First-principles data

## Sr4SnPbS6 (C2, No. 5)
BLYP results
remark: doubtful
average electron effective mass: 0.72 m0

## Hf4FeGa (P4/mcc)
HSE03 results
average DOS within approximately ±0.4 eV of the Fermi level: 0.729 states/eV per atom

## MgScZr2 (P4mm)
r2SCAN meta-GGA results
average DOS within approximately ±0.2 eV of the Fermi level: 1.146 states/eV per atom
average vF: 2.010 10⁵ m/s

## Zr5C4N (C2/m, No. 12), Ge-on-C substitution (GeC) (site 2 of 2), 1 of 12 replaced
DFT (PBEsol) results
average DOS within approximately ±0.4 eV of the Fermi level: 0.220 states/eV per atom

## In2GaAl3N6 (Pm, No. 6)
r2SCAN meta-GGA results
length of lattice vector a: 4.598 Å
lattice constant b: 3.235 Å
cell parameter along the c axis: 9.782 Å
lattice angle β of the conventional cell: 90.02 deg

## MgRh2Pt (P4/mmm)
r2SCAN+SOC results
average DOS within approximately ±0.4 eV of the Fermi level: 0.788 states/eV per atom

## Ti5Zn2Al (I4/mmm), (100) surface, 4.0 Å film
r2SCAN+D3(BJ) results
average DOS within approximately ±0.2 eV of the Fermi level: 1.107 states/eV per atom

## Rb2NaP (P6_3/mmc, No. 194)
BLYP results
average volume per atom: 37 Å^3/atom

## perovskite KNiF3 (Pm-3m), Tl substituting for K, 1 in 6
r2SCAN meta-GGA results
substitutional energy: 2.5 eV

## Ti2PtNiGe2 (P-4m2), Bi substituting for Ge, 1 in 8
BEEF-vdW results
remark: doubtful: it includes the strain energy of another functional's geometry
substitutional energy: 1.7 eV

## Sc3CoCu2(010) (Cmmm, No. 65), 6.7 Å thin film
HSE12s results
average DOS within approximately ±0.2 eV of the Fermi level: 0.430 states/eV per atom

## Zr3TaS8 (R-3m, No. 166), neutral S interstitial (S_i), relative to the pure elements, supercell of 24 atoms
rVV10 results
formation enthalpy: 1.0 eV